- NbWS2Se2 (space group P-6m2, #187), I_S center, 1 in 8: r²SCAN density of states within about 0.4 eV of the Fermi level 0.385 states/eV per atom
- TaWS3Te (space group P3m1): SCAN density of states within about 0.4 eV of the Fermi level 0.379 states/eV per atom